Simulation summary

Si→N substitution at the MoSi2(110)/Si(001) junction interface, 1.12·10¹⁴ at./cm²
functional: DFT-HSE06
remark: another sort of site lies lower; an idealized interface; the same calculation in r2SCAN failed its lab check
energy to transfer the dopant from the MoSi2 interior to the interface: -3.85 eV

Cl as an interstitial at the interface of SiO2 on Si(001), graded model, 1.69×10¹⁴ per cm²
functional: DFT-r2SCAN
remark: another sort of site lies lower; a lone dopant may differ; an idealized interface; this method failed its lab check
segregation energy relative to bulk silicon: -2.32 eV
electron potential energy step due to the dopant, SiO2 side minus Si side: -0.34 eV

P_Ge substitutional impurity at the NiGe(001)∥Ge(001) interface, 1.03·10¹⁴ at./cm²
functional: DFT-HSE06
remark: the contact is strongly strained; the reference site may not be converged; an idealized interface; the same calculation in r2SCAN failed its lab check
segregation energy relative to bulk germanium: -1.03 eV
energy to transfer the dopant from the NiGe interior to the interface: -0.29 eV
transfer energy from bulk Ge to bulk NiGe: -0.73 eV

C_Ge substitutional impurity at the NiGe(001)∥Ge(001) interface, 1.03·10¹⁴ at./cm²
functional: DFT-r2SCAN
remark: another sort of site lies lower; the contact is strongly strained; an idealized interface; this method failed its lab check
segregation energy relative to bulk germanium: -0.69 eV
energy to transfer the dopant from the NiGe interior to the interface: -1.15 eV
transfer energy from bulk Ge to bulk NiGe: 0.47 eV

Se_Si substitutional impurity at the TiN(001)∥Si(001) interface, 1.35·10¹⁴ at./cm²
functional: DFT-r2SCAN
remark: a lone dopant may differ; an idealized interface; this method failed its lab check
segregation energy relative to bulk silicon: -2.98 eV
ΔΦBn (doped − undoped): 0.04 eV

In replacing Ge or Si at the interface between Si0.75Ge0.25 and the Si(110) substrate, 1.19·10¹⁴ at./cm²
functional: DFT-HSE06
remark: the alloy is an ordered stand-in
segregation energy relative to bulk silicon: -0.13 eV
energy to transfer the dopant from the Si0.75Ge0.25 interior to the interface: 0.02 eV
transfer energy from bulk Si to bulk Si0.75Ge0.25: -0.15 eV

NiSi(100)/Si(111) junction with Hf replacing Ni at the interface, 0.65·10¹⁴ at./cm²
functional: DFT-r2SCAN
remark: another sort of site lies lower; the contact is strongly strained; an idealized interface; this method failed its lab check
energy to transfer the dopant from the NiSi interior to the interface: -0.99 eV

Si→S substitution at the TiSi(111)/Si(001) junction interface, 1.12·10¹⁴ at./cm²
functional: DFT-r2SCAN
remark: a lone dopant may differ; an idealized interface; this method failed its lab check
energy to transfer the dopant from the TiSi interior to the interface: -1.12 eV
ΔΦBn (doped − undoped): -0.03 eV

Sb replacing Ge or Si at the interface between Ge and the Si(111) substrate, 1.95·10¹⁴ at./cm²
functional: DFT-HSE06
segregation energy relative to bulk silicon: 0.03 eV
segregation energy relative to bulk germanium: -0.24 eV
partitioning energy (bulk Ge minus bulk Si): 0.27 eV

substitutional As at the SiO2/Si(001) interface, Si site, abrupt interface model, 0.84·10¹⁴ at./cm²
functional: DFT-r2SCAN
remark: an idealized interface; this method failed its lab check
segregation energy relative to bulk silicon: -0.19 eV

Sn_Ge substitutional impurity at the NiGe(001)∥Ge(001) interface, 1.03·10¹⁴ at./cm²
functional: DFT-r2SCAN
remark: the contact is strongly strained; an idealized interface; this method failed its lab check
segregation energy relative to bulk germanium: -0.54 eV
energy to transfer the dopant from the NiGe interior to the interface: -0.56 eV
transfer energy from bulk Ge to bulk NiGe: 0.02 eV

interstitial H at the Al0.5Ga0.5As/GaAs(001) interface, 1.56·10¹⁴ at./cm²
functional: DFT-HSE06
energy to transfer the dopant from the GaAs interior to the interface: -0.07 eV
energy to transfer the dopant from the Al0.5Ga0.5As interior to the interface: 0.07 eV
partitioning energy (bulk Al0.5Ga0.5As minus bulk GaAs): -0.13 eV

chlorine on an interstitial interface site of a HfSi2(010) film on Si(001), 1.69·10¹⁴ at./cm²
functional: DFT-HSE06
remark: another sort of site lies lower; the contact is strongly strained; a lone dopant may differ; an idealized interface; the same calculation in r2SCAN failed its lab check
segregation energy relative to bulk silicon: -2.81 eV
energy to transfer the dopant from the HfSi2 interior to the interface: -1.86 eV
transfer energy from bulk Si to bulk HfSi2: -0.95 eV

Mg replacing Al or Ga at the interface of Al0.25Ga0.75As grown on GaAs(001), 0.78·10¹⁴ at./cm²
functional: DFT-r2SCAN
energy to transfer the dopant from the GaAs interior to the interface: 0.00 eV
energy to transfer the dopant from the Al0.25Ga0.75As interior to the interface: -0.03 eV

P_Si at the SiO2/4H-SiC(0001) interface, 1.74·10¹⁴ at./cm²
functional: DFT-r2SCAN
remark: an idealized interface; this method failed its lab check
segregation energy from bulk 4H-SiC: -0.09 eV

H as an interstitial at the interface of SiO2 on Si(001), graded model, 0.84×10¹⁴ per cm²
functional: DFT-r2SCAN
remark: another sort of site lies lower; an idealized interface; this method failed its lab check
segregation energy relative to bulk silicon: -0.19 eV
electron potential energy step due to the dopant, SiO2 side minus Si side: -0.25 eV

Al(001)/GaAs(001) interface with As termination and S on the As site, 1.56·10¹⁴ at./cm²
functional: DFT-HSE06
remark: the reference site may not be converged; an idealized interface; the same calculation in r2SCAN failed its lab check on Si and Ge
energy to transfer the dopant from the GaAs interior to the interface: -1.01 eV

Sb in place of Ge or Si at the interface of PtSi(110) on Si0.5Ge0.5(111), 0.63×10¹⁴ per cm²
functional: DFT-r2SCAN
remark: the reference site may not be converged; an idealized interface; this method failed its lab check
energy to transfer the dopant from the Si0.5Ge0.5 interior to the interface: -0.86 eV
energy to transfer the dopant from the PtSi interior to the interface: -1.82 eV

Ge in place of Ga at the interface of NiAl(001) on GaAs(001), 1.56×10¹⁴ per cm²
functional: DFT-r2SCAN
remark: the reference site may not be converged; an idealized interface; this method failed its lab check on Si and Ge
energy to transfer the dopant from the GaAs interior to the interface: -0.66 eV

interstitial O at the C49-TiSi2(010)/Si0.5Ge0.5(001) interface, 0.81·10¹⁴ at./cm²
functional: DFT-r2SCAN
remark: another sort of site lies lower; an idealized interface; this method failed its lab check
energy to transfer the dopant from the Si0.5Ge0.5 interior to the interface: -0.38 eV
energy change on moving the dopant from bulk C49-TiSi2 to the interface: -2.77 eV
ΔΦBn (doped − undoped): 0.06 eV